Compound, Symmetry, System, Theory, Result
Ni6BSi2, "P31m, no. 157", "substitutional Ga impurity at the Si site, 1 of 6 replaced", r2SCAN+SOC, density of states within about 0.4 eV of the Fermi level 0.496 states/eV per atom
Mg3ZrCu4(10-10) surface, "R-3m, no. 166", slab thickness = 3.8 Å, HSE06, calculated band gap 0.00 eV